Computed values

Calculations on hexagonal As3S4Si3W2 [No. 174] (temperature: 300) with Boltzmann equation in r²SCAN+D4 yield a mean width of the phonons, as a share of their frequency, in r2SCAN with dispersion forces at 300 K of 0.2 % and a share of the lattice thermal conductivity that is tunnelling between modes at 300 K by the Boltzmann equation in r2SCAN of 0.68 %.
With Boltzmann equation in r²SCAN+rVV10, we obtain for cubic Ag7CuMg8Sb8 [No. 216] a mean width of the phonons, as a share of their frequency, in r2SCAN with dispersion forces at 300 K of 2.8 %.
Calculations on cubic CaHgSi [No. 216] (temperature: 300) with Boltzmann equation in r²SCAN+rVV10 yield a mean width of the phonons, as a share of their frequency, in r2SCAN with dispersion forces at 300 K of 2.8 % and a share of the lattice thermal conductivity that is tunnelling between modes at 300 K by the Boltzmann equation in r2SCAN of 2.84 %.
Calculations on orthorhombic Ag2As2GaO10V [No. 33] (temperature: 300) with Boltzmann equation in r²SCAN+rVV10 yield a mean width of the phonons, as a share of their frequency, in r2SCAN with dispersion forces at 300 K of 5.2 % and a share of the lattice thermal conductivity that is tunnelling between modes in r2SCAN with dispersion forces at 300 K of 69 %.